When Co at the coherent interface of Cu(111) with two sheets of h-BN (one solute atom per 0.66 nm², matched at 1:1 surface cells, rotated by 0°, BN strained by 0.7% and 0.7%) is calculated with r²SCAN+rVV10 (remark: not checked against measurements; an idealized interface, with no sites tried inside the BN; includes a transfer of charge that parted faces wouldn't have), the free-surface segregation energy from a substitutional site in bulk Cu (negative if bound) (solute on the BN fracture surface) is 3.61 eV.
When Pd at the Σ7 (321)[-111] symmetric tilt grain boundary in fcc Cu (one solute atom per 0.96 nm²) is calculated with DFT (r2SCAN) (remark: not checked against measurements), the free-surface segregation energy from a substitutional site in bulk Cu (negative if bound) (solute at its most stable site on either fracture surface) is -0.14 eV.
When chromium at the coincidence-lattice interface of copper (111) with the nitrogen-terminated (111) face of TiN (one impurity atom per 0.66 nm², near-coincidence match of 4:3 surface cells, in-plane rotation 30°, misfit accommodated by straining TiN -2.4% and -2.4%) is calculated with DFT (r2SCAN) (remark: not checked against measurements; an idealized interface, with no sites tried inside the TiN; the two sides sheared, so it depends on the coverage), the free-surface segregation energy from a substitutional site in bulk Cu (negative if bound) (solute on the Cu fracture surface) is -0.10 eV.
We ran r²SCAN+rVV10 on Hf at the Cu(111)/bilayer graphene coincidence interface (one solute in every 0.66 nm², 12:13 surface cells coincident, 16.1° twist, graphene lattice strained by -1.5% and -1.5%) (remark: not checked against measurements; an idealized interface, with no sites tried inside the graphene) and found that its free-surface segregation energy from a substitutional site in bulk Cu (negative if bound) (solute on the graphene fracture surface) is 4.90 eV.